Calculated properties

With r2SCAN+rVV10, we obtain for a top Al atom (originally bonded to 3 O) carrying 3 HCOO (the surface has 3 H on its O atoms) on bare amorphous Al2O3 (1.11 nm² cell) (remark: one patch of a glass that a learned potential made) a Bader net atomic charge (NAC) of Al of 2.61 e, a Q_Bader(ligands, total) of -2.63 e, an Al atom outward displacement of 0.83 Å, a minimum Al-surface bond length of 1.84 Å and a N_b(Al–surface), remaining of 3.

Calculations on a top Al atom (originally bonded to 5 F) carrying 2 NH2 (the surface has 2 F fewer) on surface site with coordination number 5 on α-AlF3(01-12) (1.92 nm² cell) with r2SCAN+rVV10 yield a Bader net atomic charge (NAC) of Al of 2.61 e, a Q_Bader(ligands, total) of -1.56 e, an Al atom outward displacement of 0.16 Å, a minimum Al-surface bond length of 1.81 Å and a N_b(Al–surface), remaining of 4.